ordered Ta1.75Nb0.25W (Immm, #71) by r2SCAN+rVV10 => bulk modulus 239 GPa
La3Ni2Cu3 (Cmcm, #63) by r2SCAN+rVV10 => formation energy -0.20 eV/atom
SrNi2(AsO4)2 (R-3, #148) by r2SCAN+U, with HSE06's ε∞ => highest vibration at Γ, with the longitudinal shift 926 cm⁻¹
CaZnBi2(100) surface (I4/mmm, #139) by DFT-r2SCAN => surface energy 0.48 J/m2
La3Ag3Bi4 (I-43d, #220) by DFT-r2SCAN => formation energy -0.75 eV/atom
orthorhombic CaBi2Ta2O9 by DFT-HSE06 => calculated band gap 4.30 eV
TmAlSi(111) surface (Cmcm, #63) by DFT-r2SCAN => surface energy 1.40 J/m2
Zn2Mo3O8 (P63mc) by r2SCAN+U => shear modulus 75 GPa, Young's modulus 200 GPa
Sc4As3S (R-3m, #166) by DFT-r2SCAN => density 4.57 g/cm³, energy above competing phases 12 meV/atom, cohesive energy 5.20 eV/atom, states at Fermi level 0.24 per eV per atom
Fe2Co5 (C2/m), (401) surface by RPBE => adsorption energy of H by RPBE -0.44 eV, adsorption energy of Cl by RPBE -1.26 eV, adsorption energy of H less that of Cl by RPBE 0.82 eV
La3BiO7(011) surface (Cmcm, #63) by DFT-r2SCAN => semilocal electron affinity 4.06 eV, semilocal ionisation energy 5.89 eV
Tb2Ti2O5S2 (I4/mmm, #139) by derived from HSE06, and from the study of doping limits (r2SCAN, against HSE06's band edges) => span between the two doping limits 2.28 eV
ordered Ga1.5Al0.5O3 (P-1, #2) by DFT-r2SCAN => density 5.42 g/cm³, energy above competing phases 3 meV/atom, cohesive energy 5.30 eV/atom
Dy3AsSe2 (Immm, #71) by r2SCAN+rVV10 => formation energy -2.04 eV/atom
Pb16Ti7SiO32 (Cm) by r2SCANh => calculated band gap 3.61 eV
MgAlSi (Pnma, #62) by RPBE (remark: −0.63 eV and −0.37 eV on other faces) => adsorption energy of N by RPBE -0.91 eV